the second transition state in the aqueous oxidation of the Si-Si bond of SiF-Si at a corner of a ten-atom cage cut from silicon and capped with H, as on a (111) face (a cluster model of silicon) by H2O2 with HCl, 3 further explicit waters, etchant at 1 mol/L, its parts already together, multistep oxidation; at this point: Si-O forms, Si-Si breaks, O-O breaks and H transfer; B3LYP-D4/C-PCM; r(Si–Si_leaving) 2.518 Å; magnitude of the imaginary wavenumber 303 cm-1
first intermediate in the aqueous cleavage of the Si-Si bond of SiF-Si at a corner of a ten-atom cage cut from silicon and capped with H, as on a (111) face (a cluster model of silicon) by F⁻ with NH4⁺, 3 further explicit waters, etchant at 1 mol/L, its parts already together, associative path; at this point: adduct; B3LYP-D4/C-PCM; r(Si–Si_leaving) 2.354 Å
first transition state in the aqueous oxidation of the Si-Si bond of SiF3-SiH(SiH3)2 (a cluster model of silicon) by peracetic acid, 3 further explicit waters, etchant at 1 mol/L, multistep oxidation; at this point: Si-O forms and H transfer; B3LYP-D4/C-PCM; r(Si–Si_leaving) 2.332 Å; magnitude of the imaginary wavenumber 372 cm-1; forming Si–O bond distance 2.130 Å; forming bond–leaving group bond angle 88 deg
reactant complex of the gas-phase reaction Ru(cymene) + Si(OH)3(Si(OH)3) → Ru(Si(OH)3)2(cymene), triplet; second reactant: a molecular model of an oxygen vacancy, which is an Si-Si bond; surface modeled: silica; cymene: p-cymene; ωB97X-D3(BJ); scissile Si–Si bond distance 2.32 Å; Mayer BO for the Si-Si bond that undergoes cleavage 0.87; Ru–Si distance for the shorter bond formed in the reaction 3.01 Å; Mayer bond order of the shorter Ru-Si bond formed in the reaction 0.09; Ru–Si distance for the longer bond formed in the reaction 3.52 Å; MBO of the longer Ru–Si bond formed by the reaction 0.05